Simulation summary

| Formula | Symmetry | Functional | Remark | Average altermagnetic spin splitting (HSE06) [eV] |
|---|---|---|---|---|
| orthorhombic CrF3 | Cmcm, #63 | a test of r²SCAN+U's magnetic order (no splitting calculated) | - | 0.000 |
| orthorhombic AgCo2SeCl3 | P2221, #17 | a study of an altermagnet's splitting in HSE06 (with r²SCAN's k-mesh correction) | - | 0.118 |
| monoclinic MgFeOF3 | Cc, #9 | a study of an altermagnet's splitting in HSE06 (with r²SCAN+U's k-mesh correction) | from a coarse k-mesh | 0.082 |
| monoclinic NaPr2OsO6 | P21/c, #14 | a test of r²SCAN's magnetic order (no splitting calculated) | - | 0.000 |
| monoclinic NaNi(SO4)F | C2/c, #15 | a test of r²SCAN+U's magnetic order (no splitting calculated) | - | 0.000 |
| monoclinic Cr2ClF5 | C2, #5 | a test of r²SCAN+U's magnetic order (no splitting calculated) | - | 0.000 |
| monoclinic Cu2(CO3)Br2 | C2, #5 | a study of an altermagnet's splitting in HSE06 (with r²SCAN's k-mesh correction) | from a coarse k-mesh | 0.111 |
| Ca2CrVO6 | Ima2 | a study of an altermagnet's splitting in HSE06 (with r²SCAN+U's k-mesh correction) | from a coarse k-mesh | 0.012 |
| monoclinic CdNi2F7 | P21/c, #14 | a test of r²SCAN+U's magnetic order (no splitting calculated) | - | 0.000 |
| orthorhombic YCrS3 | Pnma, #62 | a test of r²SCAN's magnetic order (no splitting calculated) | - | 0.000 |
| monoclinic MnNb2S4 | Pc, #7 | a study of an altermagnet's splitting in HSE06 (with r²SCAN+rVV10's k-mesh correction) | - | 0.016 |
| monoclinic RbCuCrF6 | C2, #5 | a test of r²SCAN+rVV10's magnetic order (no splitting calculated) | - | 0.000 |
| calcite-type VBO3 | - | a test of r²SCAN+U's magnetic order (no splitting calculated) | - | 0.000 |
| monoclinic Ba2SmMoO6 | C2/m, #12 | a test of r²SCAN+U's magnetic order (no splitting calculated) | - | 0.000 |
| monoclinic MnFeF6 | P2/c, #13 | a test of r²SCAN+U's magnetic order (no splitting calculated) | - | 0.000 |
| Ba2Ag2NiO2Se2 | I4/mmm | a test of r²SCAN's magnetic order (no splitting calculated) | - | 0.000 |
| orthorhombic CuFeO(PO4) | Pnma, #62 | a study of an altermagnet's splitting in HSE06 (with r²SCAN's k-mesh correction) | from a coarse k-mesh | 0.019 |
| monoclinic MnSnO3(OH) | Cc, #9 | a study of an altermagnet's splitting in HSE06 (with r²SCAN+rVV10's k-mesh correction) | - | 0.064 |
| triclinic Fe3SbO4(AsO4)2 | P1, #1 | a test of r²SCAN+U's magnetic order (no splitting calculated) | - | 0.000 |
| cubic K4MnCl6 | Im-3m, #229 | a test of r²SCAN+U+rVV10's magnetic order (no splitting calculated) | - | 0.000 |
| orthorhombic NiCl2 | Pnnm, #58 | a study of an altermagnet's splitting in HSE06 (with r²SCAN+U's k-mesh correction) | from a coarse k-mesh | 0.057 |
| tetragonal LiCoCrF6 | P42nm, #102 | a study of an altermagnet's splitting in HSE06 (with r²SCAN+U's k-mesh correction) | - | 0.011 |
| orthorhombic MgMn3Te4 | Pmma, #51 | a study of an altermagnet's splitting in HSE06 (with r²SCAN+rVV10's k-mesh correction) | from a coarse k-mesh | 0.051 |
| RbCuFeF6 | P1 | a test of r²SCAN's magnetic order (no splitting calculated) | - | 0.000 |
| tetragonal CuFeCl4 | P-42c, #112 | a study of an altermagnet's splitting in HSE06 (with r²SCAN+U's k-mesh correction) | from a coarse k-mesh | 0.044 |
| monoclinic NiFeVO5 | C2/c, #15 | a study of an altermagnet's splitting in HSE06 (with r²SCAN's k-mesh correction) | from a coarse k-mesh | 0.076 |
| orthorhombic YCrO2S | Imma, #74 | a study of an altermagnet's splitting in HSE06 (with r²SCAN's k-mesh correction) | from a coarse k-mesh | 0.163 |
| orthorhombic MgMnFeCl6 | Pnn2, #34 | a study of an altermagnet's splitting in HSE06 (with r²SCAN+U's k-mesh correction) | from a coarse k-mesh | 0.074 |
| KCrF3 | I4/mcm | a test of r²SCAN's magnetic order (no splitting calculated) | - | 0.000 |
| CdI2-type VI2 | P-3m1 | a test of r²SCAN+rVV10's magnetic order (no splitting calculated) | - | 0.000 |
| cubic VF2 | Pa-3, #205 | a test of r²SCAN+U+rVV10's magnetic order (no splitting calculated) | - | 0.000 |
| tetragonal Ba2Ni2O5 | I41/amd, #141 | a test of r²SCAN's magnetic order (no splitting calculated) | - | 0.000 |